an isolated pair of neutral Ag and Bi atoms, lowest electronic state found, relative to the separate atoms by scalar-relativistic ωB97M-V (remark: not checked against measurements) => two-body interaction energy at 0.9 Å separation 526.1 eV, two-body interaction energy at 1 Å separation 335.6 eV, two-body interaction energy at 1.1 Å separation 218.5 eV
H₂O₂ on θ-TaN(0001), clean Ta-terminated slab, coverage 1.12 per nm², reacted: split into 2 × OH (on Ta), 1 O-O bond opened by r2SCAN+rVV10 (remark: the surface is metastable, as it has a lower form) => adsorbate Bader charge (all original atoms) -1.41 e, adsorbate-induced work-function shift, Δφ -1.15 eV
S adatom on freestanding 1L-MoS₂ (2H, biaxial strain ε = +2%) by HSE06 (remark: not checked against measurements) => ΔHf for q = 0 with α-S as the reservoir 1.12 eV, E_f (q = 0, Mo-rich) 2.56 eV, E_f (q = 0, S-rich) 1.12 eV
a-HfO₂ (F coverage: 6.7 nm⁻²), reaction BuSH → SBu* + H* (by S-H scission; BuSH = butanethiol), cell footprint 1.19 nm² by optB88-vdW//r2SCAN+rVV10 (remark: r2SCAN+rVV10 missed its lab check on barriers; includes a rearrangement of the surface; one patch of a glass that a learned potential made; the slab has a lower form) => activation barrier from the adsorbed state 0.88 eV
anatase (TiO₂), aluminum replacing titanium next to an oxygen-site vacancy (Al_Ti–V_O), lowest-energy configuration for each charge state by HSE06 (remark: not checked against measurements) => relaxation volume (charge state +1, electron reservoir at the VBM) 4.9 Å³, relaxation volume ΔV_rel of the +1 charge state, Fermi energy at the conduction band edge 4.7 Å³, change in formation energy per unit tensile biaxial strain in the (001) plane for charge state +1 with the Fermi level at the valence band maximum -18 meV/%, rate of change of the formation energy with uniaxial-stress tensile strain along [100], q = +1, Fermi energy at the valence band edge, lowest value over orientations -92 meV/%, max. dE_f/dε over orientations (uniaxial stress ∥ [100], tensile ε > 0, q = +1, EF = E_VBM) 78 meV/%
transition state of the gas-phase abstraction Si(CH3)3(N(CH3)2) + H → Si(CH3)3(N(CH2)(CH3)) + H2, reaction path with spin multiplicity 2 by ωB97X-D3(BJ) => imaginary-mode wavenumber (magnitude) 1120 cm⁻¹, Hirshfeld partial charge summed over the first reactant's atoms 0.07 e, net spin population (α − β) on the first reactant moiety 0.49
SrTiO₃ (perovskite), (111)-oriented film under +3% biaxial strain, space group Cc by r2SCAN+rVV10 (remark: not checked against measurements) => average distance from Sr to its bonded neighbors 2.770 Å, minimum bond length around Sr 2.638 Å, effective coordination number (ECN) of strontium 11.3, Δr_max(Sr) from the ideal site 0.15 Å, average distance from Ti to its bonded neighbors 1.950 Å, minimum bond length around Ti 1.865 Å
individual Ru atom on the (111) surface of Cu by r2SCAN+rVV10 (remark: this method missed its lab check on barriers) => hopping barrier along the easiest diffusion direction 0.021 eV
the transition state of the gas-phase protolysis NiCp2 + HCl → NiCpCl + CpH, triplet path by ωB97X-D3(BJ) => interatomic distance R(H-C) of the incipient bond 1.58 Å, Mayer's bond order for the nascent hydrogen-carbon bond 0.26
gaseous SnMe3Et, name: ethyltrimethyltin by binary-encounter-Bethe (BEB) theory on Hartree-Fock orbitals with an ωB97M-V threshold (remark: not checked against measurements) => total electron impact ionisation cross-section at 70 eV 18.6 Å², total electron impact ionisation cross-section at 100 eV 17.8 Å², total electron impact ionisation cross-section at 200 eV 13.8 Å², total electron impact ionisation cross-section at 500 eV 7.90 Å², total electron impact ionisation cross-section at 1000 eV 4.74 Å²
reaction Al(acac)(CH3)* → Al(CH3)* + acac* on Ru(0001), acac: acetylacetonate by rev-vdW-DF2 => aluminum-oxygen distance in the activated complex (bond being broken) 2.87 Å, rigid-slab imaginary frequency at the first-order saddle point, given as a positive number 54 cm⁻¹, net Bader charge of the adsorbate at the transition state 0.25 e, zero-point vibrational energy correction to the forward reaction barrier -0.09 eV
InGaZnO₄ in a low-density amorphous state at 5.24 g/cm³, In atom (bonded to 5 O; 3.85 Å from the defect) at interstitial H (charge +1; as a hydroxyl; nearest metals Ga at 2.4 Å, Zn at 2.5 Å, In at 2.9 Å, Zn at 2.9 Å and Zn at 3.0 Å) by LAK on r2SCAN geometries (remark: such values missed their lab check, which had only other elements; a learned potential made the glass; includes a lasting rearrangement of the glass) => C_Q (e²qQ/h) of ¹¹⁵In 194 MHz
gaseous HfCl3(NCMe), name: (acetonitrile)trichlorohafnium by ωB97M-V//ωB97X-D3(BJ) (remark: not checked against measurements) => adiabatic ionization potential 5.80 eV
(Gd, Ta)-codoped t-ZrO₂ (P42/nmc) with dopants on 3.12% and 3.12% of cation sites, respectively, stress-free, Zr₃₀GdTaO₆₄ SQS supercell, one configuration by r2SCAN+rVV10 => mean Bader charge on Gd atoms 2.22 e, mean Bader charge on Zr atoms 2.70 e, mean Bader charge on Ta atoms 3.00 e, mean Bader charge on O atoms -1.35 e
OH-terminated α-cristobalite SiO₂(101), 4.9 single SiOH/nm², reaction O-Ru(EtCp)* + H2 → O-RuH* + EtCpH (co-reactant's ligand exchange; following O-H* + Ru(EtCp)(dmpd) → O-Ru(EtCp)* + Hdmpd; the grafted Ru is bonded to one O and one OH of the surface; dmpd = 2,4-dimethylpentadienyl), cell cross-section 1.63 nm² parallel to the surface by r2SCAN+rVV10 (remark: the reference surface relaxed to a lower form) => ZPE shift of the initial-state adsorption energy (before reaction) 0.16 eV, zero-point vibrational energy (ZPVE) correction to the reaction energy between separated reactants and separated products 0.13 eV
In₂S₃ monolayer (α-In₂Se₃ prototype), relaxed from a polar start, fourfold metal below and sixfold above by PBEsol (remark: not checked against measurements; another form is lower than the polar one) => calculated energy band gap 1.18 eV
gaseous AlCl3(CO), name: carbonyltrichloroaluminium by binary-encounter-Bethe (BEB) theory on Hartree-Fock orbitals with an ωB97M-V threshold (remark: not checked against measurements) => ionization rate constant Kiz for Maxwellian electrons at Te = 2 eV 1.7e-16 m³/s, ionization rate constant Kiz for Maxwellian electrons at Te = 3 eV 1.9e-15 m³/s, ionization rate constant Kiz for Maxwellian electrons at Te = 5 eV 1.5e-14 m³/s, ionization rate constant Kiz for Maxwellian electrons at Te = 10 eV 8.9e-14 m³/s
(0001) slab of AlN in the wurtzite structure between the SrO faces of shorted SrMoO₃(001) electrodes, 8 cation planes thick, cubic perovskite SrMoO3 strained to fit the film, single domain, planes counted from the interface that the polarization points away from by r2SCAN+rVV10 (remark: not checked against measurements; an electrode reconstructed; an interface reacted) => average cation charge from Bader analysis in cation layer 1 2.39 e, average cation charge from Bader analysis in cation layer 2 2.40 e, average cation charge from Bader analysis in cation layer 3 2.40 e, average cation charge from Bader analysis in cation layer 4 2.40 e, average cation charge from Bader analysis in cation layer 5 2.40 e, average cation charge from Bader analysis in cation layer 6 2.40 e
adsorbed Cl₂ on clean GaN(101̄0), coverage 1.01 × 10¹⁴ cm⁻², molecular state by r2SCAN+rVV10 (remark: at best metastable, as a reacted form is lower in r2SCAN+rVV10) => net Bader charge of the adsorbate -0.33 e, vacuum level shift upon adsorption 0.84 eV
diamond cubic Si, substitutional antimony next to carbon at an interstitial site (Sb_Si–Cᵢ), charge 0, spin 1/2, about Cs symmetry, nucleus: Si with 1 C at 1.77 Å and 2 Si at 2.29 Å, with the most spin by PBEsol on HSE06 geometries (remark: the isotropic part lacks core polarization) => isotropic ²⁹Si hyperfine parameter A_iso -80.3 MHz, anisotropic ²⁹Si hyperfine constant b (A∥ = a + 2b) -29.6 MHz
amorphous Al2O3 with 7.2 F per nm², surface Al atom (bonded to F and 4 O, and to P of the adsorbate; 1.8 Å below the adsorbate-free surface's top heavy atom) beside intact adsorbed PH3, coverage 0.90 per nm² by r2SCAN+rVV10 (remark: one small patch, and a learned potential made the glass; the surface is metastable, as it has a lower form) => bonded Al–F distance 1.83 Å, d_min(Al–O) 1.83 Å, d_max(Al–O) 2.05 Å, length of the Al-P bond to the adsorbed species 2.54 Å
lone Se atom on a substrate-free monolayer of hexagonal BN with one vacant N site, the relaxed defect's two sides differ, and one is called the upper by transition-state theory on rev-vdW-DF2 on r2SCAN+rVV10 geometries (remark: not checked against measurements; only between two bound sites, not for getting free; leaving the opening costs more; rough, by a factor of ten or more; no tunnelling) => log10 of the rate of crossing the barrier through the sheet in s⁻¹ (from where it lands from above, 25 °C) -45.7, log10 of the rate of crossing the barrier through the sheet in s⁻¹ (from where it lands from above, 400 °C) -13.4
amorphous gallium zinc oxide (1:5 Ga:Zn) with one O replaced by F, oxygen position formerly bound to four zinc atoms at 1.89, 1.94, 1.96 and 2.19 Å, Fermi level at the bottom of the conduction band, relative to half a molecule each of F₂ and O₂ by HISS (remark: a learned potential made the glass; not checked against measurements; one site in one model; the ion has left its site, so it's more like an interstitial near a neutral vacancy) => defect formation energy, q = -1 -0.78 eV
diamond-cubic Ge [Fd-3m], interstitial Na, charge +1 by HSE06 => isotropic on-site force constant of Na 6.5 eV/Å²